Simulation summary

* hydroxylated rutile SnO2(110), with 4.7 terminal OH and 4.7 bridging OH per nm², bis(cyclopentadienyl)ruthenium adsorbed, 1.29 nm² cell: r2SCAN+rVV10 (remark: an electron probably moves on adsorption; sensitive to the slab's thickness) shortest distance from the molecule's H to the surface's Sn 3.24 Å, total Bader charge of the adsorbed molecule 0.09 e